Simulation summary

one added water molecule (whole or as two hydroxyls) in amorphous In-Zn oxide (In:Zn = 2:1) / HSE06 (relaxed in HSE06) (remark: a learned potential made the glass; not checked against measurements, and a related check on crystals missed) / standard deviation over sites beside voids of the energy as two hydroxyls less that as the whole molecule 0.40 eV